The potassium–hafnium complex (Kᵢ–Hf_Si) in quartz (silica) (P3₂21, no. 154) (charge +1, atom: K with 8 O at 2.42 to 2.98 Å and 3 Si at 2.96 to 3.09 Å, part of the defect) was studied in PBEsol ΔSCF on r²SCAN geometries (remark: such values missed their lab check, which had only other elements), where its K 2p core-level binding energy shift relative to interstitial K in charge state +1 equals -0.11 eV.